Relaxed structures from a DFT study of these cases:
- an O vacancy with added 2 H near the interface of monoclinic HfO2(001) on amorphous SiO2
- an O vacancy near the interface of monoclinic HfO2(001) on amorphous SiO2

They can include metastable forms and reference structures, such as a clean host or a free molecule. Learned potentials proposed many of the starting structures, and made any amorphous part.

A periodic cell (H2Hf50O177Si39, charge +4), relaxed in HSE06:
268
Lattice="11.4649 0 0 0.1224 11.5557 0 0 0 26.6217" pbc="T T T"
O 10.468 1.841 0.1
O 0.502 4.084 0.059
O 2.856 8.646 0.11
O 7.943 8.829 0.094
O 3.418 11.325 0.082
O 1.183 6.741 0.211
O 6.142 4.165 0.325
O 2.772 2.286 0.534
O 9.624 5.31 0.541
O 0.576 9.312 0.494
O 7.437 0.268 0.639
Hf 5.673 11.427 0.646
Hf 10.014 9.017 0.943
Hf 3.467 6.77 0.953
O 5.397 7.011 1.014
Hf 0.764 2.244 1.195
Hf 7.753 4.496 1.233
Hf 4.685 3.202 1.341
Hf 9.132 0.761 1.375
Hf 2.357 10.125 1.506
Hf 0.118 5.581 1.555
Hf 6.856 8.049 1.624
O 1.142 0.311 1.778
O 8.289 2.671 1.823
O 3.559 4.89 1.754
O 10.624 7.357 2.022
O 5.906 9.776 1.985
O 5.449 1.478 2.375
O 10.113 10.683 2.432
O 0.906 3.789 2.55
O 7.715 6.169 2.502
O 3.294 8.403 2.605
O 10.799 1.752 2.74
O 3.822 11.021 2.736
O 6.304 4.019 2.831
O 1.682 6.309 2.809
O 8.591 8.66 2.761
O 3.542 2.905 3.233
O 10.321 5.102 3.233
O 8.084 0.491 3.31
O 1.244 9.749 3.287
Hf 0.19 0.003 3.642
Hf 7.161 2.271 3.607
O 6.018 7.665 3.639
Hf 2.612 4.649 3.678
Hf 9.514 6.94 3.682
Hf 4.724 9.453 3.702
Hf 3.916 1.115 3.992
Hf 10.871 3.338 4.146
Hf 1.764 7.947 4.129
Hf 8.667 10.269 4.124
Hf 6.354 5.571 4.198
H 6.559 8.175 4.279
O 1.916 0.831 4.396
O 8.849 3.003 4.511
O 4.357 5.445 4.476
O 11.226 7.564 4.578
O 6.626 9.832 4.681
O 5.864 1.329 5.033
O 1.309 3.64 5.108
O 8.255 5.854 5.15
O 10.509 10.525 5.077
O 3.663 8.285 5.179
O 4.321 10.806 5.285
O 11.145 1.437 5.35
O 6.595 3.8 5.399
O 2.091 6.083 5.42
O 8.924 8.322 5.412
O 3.612 2.068 5.904
O 1.378 8.969 5.947
O 10.507 4.34 5.979
O 8.24 11.213 6.004
O 6.02 6.712 6.075
Hf 6.213 11.206 6.164
Hf 1.596 1.746 6.281
Hf 8.517 3.959 6.341
Hf 10.87 8.593 6.343
Hf 3.947 6.376 6.365
Hf 9.919 0.377 6.742
Hf 3.119 9.653 6.746
Hf 5.296 2.816 6.761
Hf 0.789 5.048 6.793
Hf 7.86 7.139 6.79
O 8.966 2.168 7.14
O 2.222 11.454 7.061
O 4.396 4.582 7.166
O 11.311 6.838 7.249
O 6.19 1.081 7.687
O 1.665 3.348 7.719
O 10.913 10.231 7.688
O 8.612 5.577 7.784
O 4.054 7.935 7.802
O 5.09 10.326 7.789
O 0.125 1.257 7.942
O 7.041 3.611 8.012
O 9.341 8.161 8.018
O 2.448 5.924 8.054
O 2.089 9.294 8.53
O 8.861 0.054 8.559
O 4.273 2.445 8.554
O 11.186 4.696 8.635
O 6.755 7.129 8.657
Hf 7.946 1.869 8.933
H 7.346 10.634 8.923
Hf 1.143 11.119 8.888
Hf 3.303 4.221 9.01
Hf 10.261 6.472 9.099
Hf 5.518 8.656 9.07
Hf 4.711 0.617 9.308
O 7.361 9.738 9.292
Hf 0.179 2.876 9.398
Hf 9.549 9.762 9.383
Hf 7.084 5.181 9.499
Hf 2.448 7.521 9.519
O 2.763 0.214 9.668
O 9.649 2.435 9.874
O 5.09 4.9 9.871
O 0.53 7.08 9.97
O 11.347 10.133 10.226
O 6.618 0.794 10.268
O 2.036 3.159 10.32
O 8.965 5.389 10.409
O 4.408 7.696 10.447
O 0.496 0.974 10.539
O 7.343 3.28 10.545
O 5.163 10.182 10.519
O 2.839 5.582 10.677
O 9.722 7.957 10.679
O 4.356 1.604 11.045
O 8.976 10.851 11.104
O 2.139 8.794 11.164
O 11.255 3.841 11.26
O 6.706 6.023 11.512
Hf 2.33 1.189 11.558
Hf 9.234 3.606 11.63
Hf 7.041 10.516 11.627
Hf 4.696 5.842 11.722
Hf 6.148 2.19 11.845
Hf 0.139 8.226 11.786
O 7.35 8.657 11.95
Hf 10.76 11.525 11.855
Hf 3.885 9.428 11.984
Hf 1.547 4.562 12.099
O 3.093 11.126 12.34
Hf 8.39 7.01 12.36
O 5.004 3.822 12.525
O 1.469 6.826 12.626
O 10.965 9.816 12.707
O 9.649 1.642 12.796
O 7.254 0.65 12.886
O 2.554 2.849 12.862
O 4.023 7.625 13.023
O 0.739 0.608 13.102
O 7.631 3.043 13.061
O 9.29 4.97 13.082
O 10.466 7.046 13.134
O 5.519 10.488 13.115
O 3.266 5.333 13.329
O 4.797 1.558 13.585
Si 3.997 3.056 13.6
O 0.403 4.731 13.649
Si 8.278 1.689 13.696
Si 2.718 6.839 13.658
Si 10.544 5.574 13.954
O 1.616 9.801 14.244
Si 5.065 0.027 14.288
O 8.028 7.093 14.278
Si 0.875 11.28 14.467
O 10.825 11.058 15.028
O 3.886 3.444 15.103
O 2.302 7.408 15.1
O 3.962 10.976 15.086
O 8.23 1.675 15.301
O 6.175 0.275 15.398
O 10.362 5.4 15.532
O 8.961 9.19 15.497
Si 1.602 8.807 15.556
O 1.589 0.43 15.662
Si 8.213 7.756 15.748
O 11.511 8.675 15.923
Si 10.352 9.825 16
Si 6.91 1.406 16.287
Si 2.933 11.129 16.321
O 6.028 2.765 16.433
O 6.755 7.921 16.379
Si 4.623 3.591 16.535
O 4.764 5.178 16.745
O 2.426 9.623 16.689
O 9.032 6.96 16.914
Si 10.236 5.893 17.081
O 0.149 6.593 17.543
O 10.224 10.373 17.484
O 3.455 0.353 17.55
O 3.572 2.987 17.576
O 4.573 7.722 17.628
O 7.195 0.793 17.738
Si 6.075 8.337 17.778
Si 4.194 6.166 17.913
O 6.31 9.921 17.877
O 2.614 6.014 18.087
O 9.98 4.736 18.214
Si 3.094 1.696 18.404
O 1.516 1.685 18.689
Si 7.027 11.081 18.749
Si 1.2 6.385 18.755
Si 10.063 10.602 19.069
O 4.974 5.669 19.233
O 6.66 7.688 19.155
O 10.741 0.384 19.45
O 8.47 10.685 19.375
O 1.34 7.727 19.621
O 3.979 1.705 19.73
Si 10.705 4.396 19.666
O 0.645 5.197 19.691
Si 0.386 1.479 19.84
O 11.024 2.849 19.941
O 10.754 9.383 19.881
O 5.949 11.365 19.909
Si 6.142 6.436 20.034
O 7.377 5.458 20.324
Si 0.724 8.926 20.479
O 1.812 10.134 20.467
Si 4.817 0.761 20.724
O 9.798 4.858 20.926
O 1.179 1.019 21.202
Si 8.331 5.004 21.54
O 5.46 6.821 21.468
O 5.833 1.689 21.557
Si 2.182 11.252 21.589
O 3.79 11.539 21.597
O 5.218 4.185 21.987
O 0.515 8.494 22.039
O 7.749 3.592 22.147
Si 6.253 2.998 22.365
Si 5.032 5.695 22.54
O 8.308 6.17 22.703
O 1.675 10.63 23.032
O 3.549 5.811 23.119
Si 0.728 9.34 23.386
O 5.988 5.833 23.847
O 6.06 2.504 23.918
Si 7.385 6.588 23.967
O 10.766 9.791 24.002
O 7.117 8.157 24.247
O 10.118 0.701 24.335
O 11.242 2.992 24.41
O 1.721 4.715 24.422
O 8.257 10.433 24.513
O 3.518 1.442 24.587
Si 3.245 5.183 24.574
O 1.332 8.405 24.578
O 10.694 5.497 24.767
Si 9.793 10.77 24.794
Si 4.802 2.435 24.886
O 4.125 3.884 25.023
Si 0.328 4.366 25.053
Si 11.075 1.625 25.191
O 8.117 6.04 25.329
Si 7.263 9.402 25.259
O 1.108 1.108 25.71
O 3.508 6.234 25.73
Si 9.662 6.205 25.766
O 5.933 10.147 25.767
Si 2.749 1.105 25.964
O 10.144 7.702 26.036
Si 1.371 8.217 26.159
O 5.2 1.813 26.37
O 9.94 10.776 26.436

A periodic cell (H2Hf50O177Si39, charge +3, net moment 1 μB), relaxed in HSE06:
268
Lattice="11.4649 0 0 0.1224 11.5557 0 0 0 26.6217" pbc="T T T"
O 10.473 1.839 0.105
O 0.499 4.085 0.065
O 2.853 8.64 0.113
O 7.924 8.822 0.082
O 3.423 11.322 0.086
O 1.171 6.737 0.208
O 6.145 4.159 0.33
O 2.771 2.284 0.539
O 9.613 5.311 0.538
O 0.573 9.309 0.499
O 7.44 0.254 0.641
Hf 5.674 11.418 0.643
Hf 3.445 6.759 0.985
O 5.379 6.982 1.046
Hf 10.006 9.015 0.954
Hf 0.765 2.243 1.207
Hf 7.75 4.487 1.252
Hf 9.128 0.769 1.387
Hf 4.696 3.193 1.365
Hf 2.358 10.119 1.515
Hf 0.105 5.582 1.567
Hf 6.843 8.038 1.62
O 3.547 4.865 1.749
O 1.147 0.311 1.777
O 8.29 2.669 1.829
O 5.857 9.747 1.934
O 10.616 7.357 2.022
O 5.452 1.46 2.384
O 10.117 10.68 2.425
O 7.706 6.166 2.502
O 0.897 3.789 2.554
O 3.285 8.395 2.598
O 10.803 1.75 2.744
O 8.583 8.662 2.742
O 6.298 4.002 2.837
O 1.69 6.305 2.792
O 3.813 11.013 2.756
O 3.549 2.891 3.25
O 10.312 5.108 3.234
O 8.113 0.514 3.301
O 1.24 9.745 3.284
Hf 7.155 2.261 3.645
Hf 0.198 0.005 3.651
Hf 2.605 4.635 3.681
Hf 9.491 6.946 3.698
O 6.035 7.679 3.657
Hf 4.722 9.447 3.707
Hf 3.936 1.1 4.018
Hf 1.752 7.942 4.132
Hf 8.674 10.282 4.116
Hf 10.857 3.342 4.156
Hf 6.347 5.568 4.21
H 6.597 8.204 4.263
O 1.921 0.822 4.401
O 4.34 5.452 4.449
O 8.842 3.025 4.518
O 11.212 7.56 4.577
O 6.63 9.915 4.563
O 5.873 1.293 5.055
O 1.302 3.636 5.109
O 10.525 10.534 5.074
O 8.233 5.891 5.151
O 3.644 8.278 5.162
O 11.142 1.449 5.348
O 4.334 10.774 5.309
O 6.592 3.787 5.394
O 2.074 6.076 5.405
O 8.912 8.353 5.396
O 3.608 2.052 5.911
O 1.361 8.964 5.94
O 10.5 4.361 5.975
O 8.256 11.242 5.974
O 5.985 6.629 6.081
Hf 6.232 11.097 6.221
Hf 1.591 1.748 6.282
Hf 10.849 8.6 6.343
Hf 8.504 4.013 6.355
Hf 3.934 6.361 6.359
Hf 9.91 0.394 6.737
Hf 3.099 9.653 6.74
Hf 5.307 2.779 6.754
Hf 0.782 5.054 6.793
Hf 7.767 7.253 6.822
O 2.184 11.451 7.046
O 8.973 2.199 7.14
O 4.372 4.549 7.138
O 11.314 6.845 7.245
O 6.213 1.061 7.683
O 1.661 3.35 7.718
O 10.907 10.247 7.685
O 8.582 5.625 7.797
O 4.035 7.949 7.767
O 0.119 1.27 7.946
O 4.957 10.436 7.855
O 7.037 3.617 8.005
O 2.454 5.922 8.04
O 9.355 8.183 8.024
O 8.845 0.055 8.55
O 2.07 9.3 8.524
O 4.286 2.436 8.551
O 11.172 4.698 8.629
O 6.745 7.1 8.724
Hf 7.944 1.88 8.924
Hf 1.141 11.127 8.883
Hf 3.315 4.213 8.993
Hf 5.552 8.699 8.978
H 7.395 10.636 8.976
Hf 10.251 6.484 9.084
Hf 4.716 0.603 9.297
Hf 0.179 2.882 9.394
O 7.378 9.767 9.412
Hf 9.56 9.774 9.383
Hf 7.099 5.19 9.488
Hf 2.464 7.528 9.495
O 2.753 0.236 9.661
O 9.653 2.435 9.875
O 5.096 4.894 9.858
O 0.532 7.084 9.954
O 11.355 10.135 10.229
O 6.619 0.809 10.264
O 2.04 3.165 10.313
O 8.975 5.397 10.426
O 4.423 7.703 10.397
O 0.493 0.982 10.546
O 7.353 3.281 10.543
O 5.174 10.184 10.506
O 2.84 5.586 10.657
O 9.723 7.963 10.677
O 4.353 1.599 11.056
O 2.144 8.792 11.146
O 8.996 10.874 11.116
O 11.261 3.849 11.259
O 6.713 6.032 11.52
Hf 2.339 1.192 11.551
Hf 9.237 3.608 11.623
Hf 7.057 10.51 11.621
Hf 4.705 5.864 11.684
Hf 6.147 2.192 11.829
Hf 0.147 8.228 11.764
Hf 3.895 9.43 11.941
Hf 10.773 11.529 11.861
O 7.397 8.676 12.031
Hf 1.558 4.568 12.077
O 3.076 11.115 12.324
Hf 8.401 7.003 12.358
O 5.01 3.83 12.507
O 1.475 6.837 12.613
O 10.993 9.816 12.708
O 9.653 1.643 12.802
O 7.25 0.653 12.884
O 2.558 2.859 12.856
O 4.032 7.64 12.997
O 0.74 0.622 13.124
O 7.63 3.047 13.057
O 9.312 4.951 13.095
O 10.475 7.042 13.128
O 5.507 10.497 13.1
O 3.281 5.346 13.306
O 4.799 1.571 13.589
Si 4.004 3.073 13.581
O 0.432 4.74 13.648
Si 2.732 6.849 13.633
Si 8.276 1.692 13.685
Si 10.566 5.571 13.946
Si 5.061 0.035 14.271
O 8.041 7.051 14.291
O 1.624 9.811 14.254
Si 0.873 11.282 14.475
O 10.823 11.045 15.038
O 3.896 3.468 15.086
O 2.323 7.411 15.084
O 3.955 11.002 15.081
O 8.225 1.674 15.294
O 6.171 0.264 15.391
O 10.39 5.401 15.531
Si 1.62 8.804 15.549
O 8.973 9.159 15.506
O 1.573 0.423 15.69
Si 8.219 7.727 15.748
O 11.53 8.661 15.927
Si 10.362 9.802 15.999
Si 6.908 1.397 16.272
Si 2.933 11.126 16.32
O 6.023 2.754 16.433
O 6.763 7.908 16.384
Si 4.622 3.586 16.521
O 2.446 9.612 16.688
O 4.771 5.169 16.758
O 9.026 6.931 16.925
Si 10.242 5.879 17.076
O 10.231 10.345 17.488
O 3.453 0.339 17.56
O 3.562 2.977 17.554
O 0.144 6.59 17.558
O 4.575 7.715 17.63
O 7.201 0.784 17.725
Si 6.079 8.328 17.777
Si 4.192 6.16 17.915
O 6.313 9.912 17.88
O 2.611 6.009 18.088
O 9.993 4.714 18.207
Si 3.095 1.692 18.396
O 1.518 1.687 18.69
Si 7.032 11.079 18.74
Si 1.2 6.377 18.761
Si 10.067 10.59 19.067
O 4.961 5.668 19.244
O 6.657 7.682 19.16
O 10.746 0.375 19.442
O 8.474 10.683 19.372
O 1.342 7.717 19.631
O 3.983 1.714 19.721
Si 10.707 4.384 19.665
O 0.647 5.186 19.696
Si 0.389 1.47 19.838
O 11.023 2.838 19.949
O 10.756 9.378 19.892
O 5.955 11.374 19.9
Si 6.135 6.431 20.038
O 7.369 5.448 20.319
Si 0.727 8.919 20.486
O 1.817 10.126 20.464
Si 4.82 0.769 20.714
O 9.791 4.851 20.917
O 1.181 1.01 21.199
Si 8.326 5.003 21.537
O 5.458 6.82 21.473
O 5.832 1.696 21.552
Si 2.189 11.245 21.586
O 3.795 11.539 21.582
O 5.209 4.186 21.993
O 0.524 8.489 22.044
O 7.742 3.594 22.149
Si 6.245 3 22.372
Si 5.028 5.697 22.55
O 8.305 6.177 22.687
O 1.69 10.622 23.029
O 3.549 5.824 23.133
Si 0.736 9.338 23.393
O 5.996 5.832 23.846
O 6.056 2.498 23.919
Si 7.389 6.597 23.958
O 10.773 9.799 23.992
O 7.112 8.165 24.228
O 10.123 0.702 24.338
O 11.248 2.992 24.416
O 1.721 4.717 24.426
O 8.267 10.428 24.501
O 3.518 1.442 24.595
Si 3.242 5.19 24.59
O 1.333 8.405 24.583
O 10.694 5.496 24.77
Si 9.798 10.77 24.797
Si 4.801 2.437 24.896
O 4.129 3.889 25.009
Si 0.329 4.366 25.064
Si 11.08 1.623 25.199
O 8.122 6.048 25.312
Si 7.262 9.408 25.25
O 1.111 1.099 25.706
O 3.503 6.234 25.749
O 5.934 10.168 25.733
Si 9.661 6.208 25.768
Si 2.75 1.102 25.974
O 10.139 7.707 26.032
Si 1.368 8.214 26.167
O 5.201 1.815 26.375
O 9.942 10.769 26.433

A periodic cell (H2Hf50O177Si39, charge +2), relaxed in HSE06:
268
Lattice="11.4649 0 0 0.1224 11.5557 0 0 0 26.6217" pbc="T T T"
O 0.523 4.087 0.044
O 10.477 1.84 0.104
O 2.874 8.657 0.075
O 7.947 8.846 0.107
O 3.438 11.335 0.092
O 1.192 6.745 0.222
O 6.141 4.163 0.313
O 2.776 2.307 0.516
O 9.629 5.299 0.527
O 0.585 9.311 0.502
O 7.443 0.278 0.622
O 5.471 7.051 0.709
Hf 5.681 11.411 0.65
Hf 3.566 6.8 0.89
Hf 9.997 9.02 0.956
Hf 0.772 2.242 1.203
Hf 7.748 4.498 1.238
Hf 9.117 0.788 1.395
Hf 4.7 3.208 1.37
Hf 2.387 10.108 1.531
Hf 0.123 5.592 1.565
Hf 6.821 8.01 1.66
O 1.176 0.322 1.781
O 8.287 2.689 1.83
O 3.611 4.939 1.766
O 5.876 9.761 1.92
O 10.621 7.36 2.012
O 5.455 1.479 2.377
O 10.112 10.699 2.409
O 0.896 3.785 2.537
O 7.735 6.18 2.465
O 3.266 8.367 2.558
O 10.805 1.755 2.736
O 8.607 8.673 2.736
O 6.295 4.044 2.827
O 3.84 10.971 2.774
O 1.633 6.274 2.85
O 3.515 2.869 3.212
O 10.308 5.117 3.226
O 8.107 0.541 3.299
O 1.23 9.746 3.268
O 5.845 7.573 3.456
Hf 0.194 0.004 3.635
Hf 7.136 2.301 3.653
Hf 2.61 4.637 3.679
Hf 9.492 6.965 3.69
Hf 4.814 9.35 3.723
Hf 3.938 1.069 3.997
Hf 10.854 3.359 4.137
Hf 1.75 7.943 4.109
Hf 8.646 10.291 4.101
Hf 6.301 5.709 4.154
O 1.92 0.803 4.408
O 8.847 3.032 4.508
O 4.317 5.39 4.505
O 11.207 7.576 4.576
O 6.637 9.954 4.553
O 5.856 1.286 5.045
O 1.292 3.648 5.1
O 8.204 5.918 5.13
O 10.514 10.553 5.053
O 3.625 8.26 5.154
O 11.142 1.463 5.338
O 4.345 10.742 5.33
O 6.589 3.773 5.38
O 2.058 6.09 5.427
O 8.926 8.376 5.405
O 3.595 2.072 5.885
O 1.353 8.991 5.92
O 10.487 4.387 5.957
O 5.958 6.682 6.038
O 8.254 11.264 5.967
Hf 6.237 11.091 6.225
Hf 1.588 1.753 6.265
Hf 8.479 4.036 6.32
Hf 10.845 8.63 6.334
Hf 3.919 6.382 6.36
Hf 9.902 0.415 6.703
Hf 5.293 2.799 6.714
Hf 3.091 9.664 6.72
Hf 0.762 5.074 6.772
Hf 7.739 7.277 6.778
O 8.957 2.224 7.127
H 6.768 9.082 7.149
O 2.167 11.466 7.055
O 4.379 4.576 7.164
O 11.297 6.868 7.246
O 6.194 1.104 7.663
O 1.643 3.375 7.71
O 10.873 10.282 7.652
O 8.574 5.652 7.774
O 4.018 7.985 7.761
O 0.102 1.292 7.939
O 4.928 10.48 7.877
O 7.023 3.646 7.99
O 2.441 5.944 8.045
O 9.325 8.198 8.049
O 8.816 0.082 8.532
O 4.251 2.448 8.528
O 2.022 9.311 8.507
O 11.146 4.719 8.623
O 6.666 7.056 8.647
Hf 7.909 1.884 8.88
Hf 1.086 11.122 8.867
Hf 3.311 4.231 8.972
Hf 5.622 8.774 8.977
Hf 10.239 6.513 9.065
Hf 4.685 0.619 9.262
Hf 0.167 2.899 9.36
Hf 7.085 5.212 9.435
Hf 9.383 9.841 9.352
Hf 2.472 7.563 9.452
O 2.717 0.244 9.662
O 7.372 9.518 9.729
O 9.638 2.447 9.854
O 5.096 4.893 9.873
O 0.511 7.128 9.934
O 11.248 10.137 10.2
O 6.582 0.824 10.255
O 2.021 3.188 10.303
O 8.948 5.403 10.432
O 4.424 7.752 10.384
O 0.471 0.991 10.533
O 7.343 3.29 10.516
O 5.109 10.243 10.496
O 2.838 5.615 10.639
O 9.663 7.91 10.781
O 4.329 1.636 11.039
O 2.107 8.844 11.119
O 8.957 10.925 11.144
O 11.252 3.87 11.245
Hf 2.323 1.216 11.521
O 6.713 6.135 11.505
Hf 7.021 10.585 11.507
Hf 9.235 3.588 11.576
Hf 4.703 5.911 11.647
Hf 0.126 8.248 11.741
Hf 6.122 2.241 11.794
Hf 10.761 11.528 11.83
Hf 3.836 9.475 11.91
Hf 1.561 4.588 12.034
Hf 8.507 6.888 12.321
O 7.456 8.76 12.432
O 3.074 11.17 12.359
O 5.007 3.864 12.508
O 1.474 6.864 12.581
O 10.995 9.833 12.707
O 7.207 0.705 12.84
O 9.633 1.66 12.772
O 2.55 2.887 12.833
O 7.629 3.093 13.029
O 4.019 7.698 12.986
O 0.707 0.633 13.116
O 9.34 4.977 13.059
O 5.517 10.499 13.068
O 10.514 7.047 13.186
O 3.289 5.384 13.276
H 7.102 8.749 13.33
O 4.787 1.593 13.577
Si 8.251 1.722 13.642
Si 3.992 3.095 13.56
O 0.466 4.739 13.643
Si 2.727 6.879 13.602
Si 10.602 5.557 13.951
Si 5.055 0.049 14.225
O 1.616 9.811 14.241
O 8.051 7.007 14.284
Si 0.856 11.28 14.453
O 10.818 11.03 15.049
O 3.87 3.484 15.069
O 2.321 7.412 15.067
O 3.962 11.008 15.053
O 8.207 1.69 15.254
O 6.17 0.258 15.352
O 10.39 5.335 15.528
Si 1.628 8.807 15.536
O 8.991 9.111 15.501
O 1.569 0.422 15.665
Si 8.248 7.67 15.742
O 11.547 8.654 15.945
Si 10.367 9.781 15.999
Si 6.898 1.394 16.233
Si 2.937 11.134 16.287
O 6.003 2.745 16.405
O 6.79 7.879 16.375
Si 4.609 3.588 16.496
O 4.774 5.169 16.738
O 2.465 9.618 16.667
O 9.047 6.88 16.925
Si 10.262 5.825 17.072
O 3.454 0.351 17.529
O 3.555 2.987 17.541
O 0.168 6.538 17.534
O 10.213 10.318 17.488
O 4.599 7.71 17.621
O 7.202 0.78 17.686
Si 6.106 8.315 17.765
Si 4.214 6.156 17.906
O 6.343 9.899 17.855
O 2.635 6.011 18.103
O 10.01 4.679 18.217
Si 3.095 1.695 18.377
O 1.52 1.689 18.679
Si 7.038 11.083 18.712
Si 1.21 6.362 18.755
O 6.684 7.674 19.147
Si 10.067 10.589 19.064
O 4.999 5.654 19.221
O 10.756 0.373 19.417
O 8.474 10.704 19.367
O 1.318 7.713 19.609
O 3.983 1.715 19.703
Si 10.722 4.371 19.681
O 0.663 5.173 19.697
Si 0.4 1.46 19.834
O 10.75 9.384 19.902
O 5.949 11.377 19.86
O 11.037 2.827 19.971
Si 6.162 6.421 20.028
O 7.397 5.441 20.311
Si 0.724 8.912 20.485
O 1.823 10.111 20.451
Si 4.826 0.769 20.693
O 9.808 4.85 20.928
O 1.194 0.99 21.187
O 5.844 1.693 21.524
Si 8.338 4.998 21.546
O 5.473 6.814 21.451
Si 2.201 11.225 21.578
O 3.806 11.528 21.557
O 5.239 4.185 21.972
O 0.534 8.476 22.039
O 7.759 3.58 22.141
Si 6.259 2.99 22.364
Si 5.039 5.693 22.533
O 8.299 6.173 22.687
O 1.707 10.601 23.015
O 3.543 5.805 23.072
Si 0.74 9.326 23.394
O 5.99 5.843 23.835
O 6.06 2.479 23.902
Si 7.39 6.596 23.974
O 10.776 9.803 23.965
O 10.129 0.696 24.331
O 7.127 8.161 24.25
O 11.221 2.986 24.412
O 1.704 4.67 24.35
Si 3.216 5.165 24.526
O 8.275 10.415 24.5
O 3.525 1.433 24.586
O 1.326 8.396 24.584
O 10.708 5.502 24.759
Si 9.804 10.763 24.796
Si 4.804 2.432 24.888
O 4.132 3.887 24.942
Si 0.327 4.357 25.05
Si 11.079 1.617 25.202
O 8.135 6.021 25.304
Si 7.278 9.404 25.282
O 1.118 1.1 25.694
O 3.442 6.219 25.675
O 5.945 10.18 25.727
Si 9.674 6.205 25.768
Si 2.759 1.107 25.974
O 10.141 7.706 26.023
Si 1.376 8.218 26.177
O 5.2 1.83 26.369
O 9.961 10.769 26.423
